Computed values

According to DFT (PBEsol), trigonal hafnium niobium molybdenum nitride HfNbMoN3 (space group P312) has a resistivity ρ at 300 K of 22.0 μΩ cm.
At the DFT (PBEsol) level, tetragonal TiTa5Pt2 intermetallic (space group P-4m2) shows a resistivity ρ at 300 K of 109.6 μΩ cm.